DFT results

SrPbSe2 (P4/mmm); DFT-r2SCAN (remark: doubtful); average electronic part of the relative permittivity: 10.01; n∞ (orientational average): 3.164
GeSbTe3 (P21/m); HSE12+SOC (remark: doubtful); DOS near EF (about ±0.2 eV): 0.436 states/eV per atom
monoclinic InNbO4; DFT (LDA); calculated E_gap: 3.32 eV
Pb2FeNbO6 (P4/mmm); r2SCAN+rVV10; formation enthalpy: -1.99 eV/atom
Mg2ScSn (P4/mmm); SG4 (remark: without LO-TO splitting); highest phonon wavenumber at q = 0 (without LO–TO splitting): 272 cm⁻¹
NaBZrO4 (I-4); MACE-MPA-0 (machine-learned potential); softest optical mode frequency at q = 0 (negative if unstable): 119.5 cm⁻¹
VMo7 (P4/mmm); DFT-HSE06; calculated E_gap: 0.00 eV
MgCdZn3Te5 (R3m); vdW-DF-cx; effective mass of electrons: 0.09 mₑ